[GGA-PBEsol] In1 Mo3 S3 (P63/m): calculated gap between filled and empty levels = 0.000 eV
[r2SCAN meta-GGA] As2 In1 Rb1 Zn1 (C2/m): mean electron mass = 0.13 m_e
[MACE-MPA-0 (machine-learned potential)] Sc3MnNi2 (P4/mmm) (remark: without LO-TO splitting): top optical phonon = 198 cm-1
[r2SCAN meta-GGA] (101) Au1 Ni1 surface (P4/nmm), 10.4 Å film: work function = 4.81 eV
[GGA-PBEsol] Fe6 Ni2 Pt1 (C2/m), gold substitutional on platinum, 1 in 4: density of states within about 0.4 eV of the Fermi level = 1.012 states/eV per atom, spin polarisation near the Fermi level = -21.75 %, net spin moment of the cell = 66.9 μB, largest spin moment on one atom = 2.632 μB
[r2SCAN meta-GGA] In1 Nb2 (I4/mmm), tantalum substitutional on niobium, 1 in 18: density of states within about 0.4 eV of the Fermi level = 0.796 states/eV per atom
[r²SCAN+rVV10] (110) Co1 La1 P2 Pd1 surface (P4/nmm), 8.2 Å film: surface energy = 1.56 J/m2
[GGA-PBEsol] Hf1 S1 Se1, neutral sulfur monovacancy in a sheet, 36-atom cell: work function = 4.87 eV
[HISS] Y2Ni2Cu3 (C2/m), (100) surface, 4.4 Å film (remark: doubtful: it includes the strain energy of another functional's geometry): surface energy = 1.07 J/m2
[DFT-LDA] Ge5 Si11 (Cm), lead substitutional on silicon (site 11 of 11), 1 in 22 (remark: doubtful: it includes the strain energy of another functional's geometry): substitution energy = 1.31 eV
[r²SCAN+rVV10] (001) Ba2 Hf1 S2 Se2 surface (I4/mmm), 16.2 Å film: electron affinity = 3.93 eV
[GGA-PBEsol] Pt3 Rh2 (I4/mmm), neutral platinum monovacancy (next to 4 Pt and 8 Rh), 45-atom cell: density of states within about 0.4 eV of the Fermi level = 1.510 states/eV per atom
[r²SCAN+D3(BJ)] Cr1 S6 V2 (C2/m): mean spacing of the layers = 5.853 Å
[r2SCAN meta-GGA] Al2 Ni1 Sr1 (R3m), silver substitutional on nickel, 12.5% Ag: density of states within about 0.4 eV of the Fermi level = 0.547 states/eV per atom
[mBEEF] (11-20) Ag1 Co2 Ru1 surface (P3m1), 7.9 Å film: density of states within about 0.2 eV of the Fermi level = 0.714 states/eV per atom, spin polarisation near the Fermi level = -17.60 %, largest spin moment on one atom = 2.043 μB
[OFR2] Hf1 Nb1 O4 (P-421m) (remark: doubtful: a missing or small moment may come from starting with too little spin, or none): density of states within about 0.4 eV of the Fermi level = 0.575 states/eV per atom